Calculated properties

Compound & Symmetry & Method & Remark & Result \\
\hline
Cu2 Ta1 & I4/mmm & PBEsol & without LO-TO splitting & highest phonon wavenumber at q = 0 (without LO–TO splitting) 231 cm-1 \\
Br1 Ca1 Cl1 H2 O2 Sr1 & Cm & AM05 & - & cell volume per atom 19 Å³/atom \\
Al1 Sc2 Zn1 & Cmmm & r2SCAN+SOC & - & cell volume per atom 19 Å³/atom \\
Al6 As5 Ga1 P2 & R3m & HSE06 & - & calculated energy gap 2.0 eV \\